Simulation summary

- tetragonal ordered Ta4AlSi0.5Ge0.5 (space group P422): MS2 DOS within ~0.4 eV of E_F 0.610 states/eV per atom
- tetragonal Ca2La4Pd3Pt3 (space group I4/mmm): DFT (LDA) DOS within ~0.4 eV of E_F 0.583 states/eV per atom
- monoclinic Sc6Sb2PS3 (space group C2/m): r2SCAN+SOC DOS within ~0.4 eV of E_F 0.413 states/eV per atom
- tetragonal Hf2RuZn (space group P4/mmm): DFT (LDA) DOS within ~0.4 eV of E_F 0.481 states/eV per atom
- tetragonal ordered Ta0.5Nb2.5Ru (space group I4/mmm): DFT (r2SCAN) DOS within ~0.4 eV of E_F 0.626 states/eV per atom, Γ-point frequency of the computational cell's topmost phonon branch 245.1 cm-1, energy relative to the composition-weighted average of Ta3Ru and Nb3Ru in their P4/mmm forms 7.654 meV per atom
- orthorhombic Zr6Mn2FeRh3 (space group Cmmm): DFT (r2SCAN) DOS within ~0.4 eV of E_F 0.527 states/eV per atom, Γ-point frequency of the computational cell's topmost phonon branch 266.1 cm-1
- tetragonal MnPd (space group P4/mmm): OFR2 DOS within ~0.4 eV of E_F 0.418 states/eV per atom, largest local spin magnetic moment μ_spin 3.863 Bohr magnetons; vs expt.: MnPd (CuAuI type, P4/mmm): ordered moment 4.4 μB (for Mn, 298 K, neutron diffraction)
- trigonal ordered VTe1.75Se0.25 (space group P3m1): rVV10 (remark: doubtful: the cells may differ in a second way, such as a distortion that only some of them made, so their differences needn't come from the stated change) DOS within ~0.4 eV of E_F 0.728 states/eV per atom, Γ-point frequency of the computational cell's topmost phonon branch 282.2 cm-1